HSE06 gives Al₅Mo [Amm2] a formation energy from the elements of -0.09 eV per atom.

rev-vdW-DF2 predicts that ZnCuLa₂ [R3m] (remark: doubtful: it includes the strain energy of another functional's geometry) has a formation energy from the elements of -0.18 eV per atom.

PBEsol predicts that Ag2SnCdCl6 [R3] has a formation energy from the elements of -0.81 eV per atom.

HSE06 gives NiV [P2/m] a formation energy from the elements of -0.09 eV per atom.

r2SCAN predicts that Al₂Sr₂Si₂PN₅ [P1] has a formation energy from the elements of -1.24 eV per atom.

PBEsol gives Cu₂CdO₃ [Pmmn] a formation energy from the elements of -0.72 eV per atom.

r2SCAN gives WAu5 [Cmmm] a formation energy from the elements of 0.40 eV per atom.

MACE-MPA-0 (machine-learned potential) gives ordered Co₄Sn₀.₅Ge₀.₅ [C2/m] a formation energy from the elements of 0.17 eV per atom.

PBEsol gives Ni₅Co₄ [I4/mmm] a formation energy from the elements of -0.01 eV per atom.

PBEsol gives Cu2Ge4SbAs5 [Cm] a formation energy from the elements of 0.03 eV per atom.

MACE-MPA-0 (machine-learned potential) gives LaPdIn2 [Cmcm] a formation energy from the elements of -0.69 eV per atom.

HSE06 predicts that ordered TaHfGe₀.₅Si₀.₅ [P4mm] has a formation energy from the elements of -0.26 eV per atom.

r2SCAN predicts that B2NP [Pmn21] has a formation energy from the elements of -0.36 eV per atom.

r2SCAN predicts that ZrZn [P4/mmm] has a formation energy from the elements of -0.33 eV per atom.

PBEsol predicts that Zn₂AgNi₂Ca [P-3m1] has a formation energy from the elements of -0.12 eV per atom.

r2SCAN gives Os₃V₂ [I4/mmm] a formation energy from the elements of -0.16 eV per atom.

AM05 predicts that CoNiGe₂Si₂ [R3m] has a formation energy from the elements of -0.39 eV per atom.

PBEsol gives Pt₆ZrSi₄ [P-6m2] a formation energy from the elements of -0.82 eV per atom.

MACE-MPA-0 (machine-learned potential) gives LiPr2S3H [Immm] a formation energy from the elements of -1.60 eV per atom.

r2SCAN+D3(BJ)-ATM gives Ir₂RuW [Ama2] a formation energy from the elements of -0.34 eV per atom.

MS-PBEl predicts that TaNa₃S₄ [I-42m] has a formation energy from the elements of -1.16 eV per atom.

r2SCAN+rVV10 gives ordered BaScAs₀.₅P₀.₅ [Imma] a formation energy from the elements of -1.11 eV per atom.

HSE06 predicts that Sc3Tl2InTe6 [C2/m] (remark: doubtful: it includes the strain energy of another functional's geometry) has a formation energy from the elements of -1.07 eV per atom.

LDA gives Ga2Al3P3N2 [R3m] (remark: doubtful: it includes the strain energy of another functional's geometry) a formation energy from the elements of -0.56 eV per atom.

SevenNet-l3i5 (machine-learned potential) predicts that KNa2POS3 [Cm] has a formation energy from the elements of -1.26 eV per atom.

PBEsol predicts that SrNiCuAl [R3m] has a formation energy from the elements of -0.28 eV per atom.

RPA@PBEsol predicts that AlPtFeMn [F-43m] (remark: doubtful: it includes the strain energy of another functional's geometry) has a formation energy from the elements of -0.47 eV per atom.

PET-MAD-S 1.6 (machine-learned potential) predicts that CuLiBa₂ [P4/mmm] has a formation energy from the elements of 0.04 eV per atom.

HSE06 predicts that TeSe₂ [P4₁2₁2] has a formation energy from the elements of 0.14 eV per atom.

PET-OMat-S (machine-learned potential) gives SnCu₄Au [F-43m] a formation energy from the elements of -0.01 eV per atom.

SevenNet-0 (machine-learned potential) gives HfZnN₂ [P3m1] a formation energy from the elements of -1.00 eV per atom.

MACE-MPA-0 (machine-learned potential) predicts that TiYO [P4/nmm] has a formation energy from the elements of -1.92 eV per atom.